{"formula": "AlNbRh2", "sg": "P4/mmm", "xc": "r2SCAN", "total magnetic moment per atom [μ_B/atom]": 0.00}